DFT results

## SiO2(101) (α-cristobalite, 4.9 single silanols/nm²), band of the rock of CH2 bonded to two C (mixed with the skeletal bend at Ir bonded to four C and two O; Ir-C stretch of CH bonded to two C and Ir; the 5th highest in wavenumber of 5 such; one mode per cell) at the reacting site after the step O-H* + Ir(EtCp)(cod) → O-Ir(cod)* + EtCpH (cod = 1,5-cyclooctadiene), 1.6 nm² surface cell
r2SCAN+rVV10 results
remark: not checked against measurements; the product may have lower forms; less sure, as it couples to atoms that were held
IR intensity per cell with the field normal to the surface: 0.2 km/mol